Simulation summary

Crystal  System  Theory  Remark  EB(Hf 4f7/2) − EB(substrate Hf 4f7/2) [eV]  Initial-state contribution to the Hf 4f7/2 core-level shift relative to the substrate peak [eV]  Screening component of the substrate-referenced hafnium 4f7/2 binding-energy shift [eV]
bare monoclinic HfO2(001)  surface Hf atom (bonded to 4 O, and to 5 C of the adsorbate; 0.7 Å below the adsorbate-free surface's top heavy atom) beside intact adsorbed Ru(EtCp)2, coverage 0.95 per nm²  r2SCAN ΔSCF on r2SCAN+rVV10 geometries  its lab check passed, but had no case like this; the surface is metastable, as it has a lower form; partly dissociated, with a bond stretched by over 18%; a bond of the surface opens; less sure for a transition metal in a compound  -0.26  -0.05  -0.21